First-principles data

Q: What does HSE06 ΔSCF on r2SCAN+rVV10 geometries give for an O atom (in C5H6HfO; bonded to H and Hf, and to Hf of the surface) of the adsorbed product of the step (O)2Hf(C5H5)(NMe2)* + H2O → (O)2Hf(C5H5)(OH)* + HNMe2 (earlier: HfCp(NMe2)3 binds at O-H and loses NMe2 as HNMe2, then the grafted group loses NMe2 as HNMe2 to another O-H) on hydroxylated m-HfO2(-111) with terminal and bridging OH coverages of 2.3 and 2.3 nm⁻² (coverage 0.76 per nm²) (remark: its lab check passed, but had no case like this; the product may have lower forms)?
A: The core-level O 1s binding energy (from the vacuum level of the adsorbate-free surface, calibrated to one measured line) is 536.54 eV and the core-level O 1s binding-energy shift (relative to the substrate's own line) is 1.34 eV.

Task: estimate the HSE06 ΔSCF on r2SCAN+rVV10 geometries result for an O atom (in CO2; bonded to C, and to Si of the surface; accepting an H bond from O) of reacted CO2 (turned into C2H3O2 (with CH3 from the slab, on Si)) on low-cristobalite SiO2 (101) facet carrying trimethylsilyloxy groups at 2.4/nm² and OH at 2.4/nm² (coverage 0.61 per nm²) (remark: its lab check passed, but had no case like this; one of several forms of this termination; other products may be lower).
Answer: core-level O 1s binding energy (from the vacuum level of the adsorbate-free surface, calibrated to one measured line) 538.02 eV and core-level O 1s binding-energy shift (relative to the substrate's own line) 0.79 eV

Q: What does r2SCAN ΔSCF on r2SCAN+rVV10 geometries give for a surface O atom (bonded to 3 Ru, and to Zr of the adsorbate; 0.1 Å above the adsorbate-free surface's top heavy atom) beside intact adsorbed ZrCp(NMe2)3 on (0001) face of ruthenium with 25% of its hcp hollows filled by oxygen in a 2×2 superstructure (coverage 0.99 per nm²) (remark: its lab check passed, but had no case like this)?
A: The core-level O 1s binding energy (from the Fermi level, calibrated to one measured line) is 530.58 eV.

Q: What does PBEsol ΔSCF on r2SCAN+rVV10 geometries give for a surface O atom (bonded to H and 2 Al, and to Al of the adsorbate; donating 2 H bonds to O; 0.1 Å above the adsorbate-free surface's top heavy atom) beside the adsorbed product of the step O-AlMe2* + H2O → O-AlMe(OH)* + CH4 (earlier: AlMe3 monomer binds at O-H and loses Me as CH4) on hydroxylated α-Al2O3(0001) surface with 15.3 bridging OH groups per nm² (coverage 0.73 per nm²) (remark: its lab check passed, but had no case like this; the product may have lower forms)?
A: The core-level O 1s binding energy (from the vacuum level of the adsorbate-free surface, calibrated to one measured line) is 536.17 eV and the core-level O 1s binding-energy shift (relative to the substrate's own line) is 1.83 eV.

Task: estimate the r2SCAN ΔSCF on r2SCAN+rVV10 geometries result for a surface O atom (bonded to H, and to Si of the adsorbate; 2.1 Å above the adsorbate-free surface's top heavy atom) beside reacted SiH3 (split into Si (on Ir and O), OH (with O from the slab, with no bond to the surface) and 2 × H (on Ir)) on Ir(111)-(2×2)-O (θ = 1/4, fcc sites) (coverage 0.98 per nm²) (remark: its lab check passed, but had no case like this; other products may be lower).
Answer: core-level O 1s binding energy (from the Fermi level, calibrated to one measured line) 532.52 eV

Task: estimate the PBEsol ΔSCF on r2SCAN+rVV10 geometries result for a surface O atom (bonded to H, and to Si of the adsorbate; donating an H bond to O; 0.4 Å above the adsorbate-free surface's top heavy atom) beside reacted Si2H6 (split into SiH3 (on Si) and H4OSi (with OH from the slab, with no bond to the surface)) on dimerized Si(100) (2×1) fully covered by OH/H pairs, one per dimer, with the OH groups in line along one side of the row (coverage 0.85 per nm²) (remark: its lab check passed, but had no case like this; other products may be lower).
Answer: core-level O 1s binding energy (from the vacuum level of the adsorbate-free surface, calibrated to one measured line) 536.35 eV

Q: What does PBEsol ΔSCF on r2SCAN+rVV10 geometries give for hydroxylated tetragonal SrTiO3(001), SrO-ended, with 3.3 OH that bridge two Sr and 3.3 lattice OH per nm² (remark: its lab check passed, but had no case like this; the real surface's full reconstruction is left out; the surface is metastable, as it has a lower form)?
A: The core-level O 1s binding energy (interior line, about 5 Å deep, from the vacuum level, calibrated to one measured line) is 532.71 eV.

Q: What does PBEsol ΔSCF on r2SCAN+rVV10 geometries give for an O atom (in C6H15O3Si; bonded to C and Si, and to Zn of the surface) of reacted Si(OEt)4 (split into C6H15O3Si (on O and Zn) and C2H5O (on Zn)) on bare, unpassivated amorphous InGaZnO4 (coverage 0.86 per nm²) (remark: its lab check passed, but had no case like this; one small patch, and a learned potential made the glass; other products may be lower)?
A: The core-level O 1s binding energy (from the vacuum level of the adsorbate-free surface, calibrated to one measured line) is 538.49 eV and the core-level O 1s binding-energy shift (relative to the substrate's own line) is 2.41 eV.

Q: What does PBEsol ΔSCF on r2SCAN+rVV10 geometries give for an O atom (bonded to H and C, and to Rh of the surface) of intact adsorbed CF3COOH on bare Rh(111) (coverage 1.01 per nm²) (remark: its lab check passed, but had no case like this)?
A: The core-level O 1s binding energy (from the Fermi level, calibrated to one measured line) is 532.40 eV.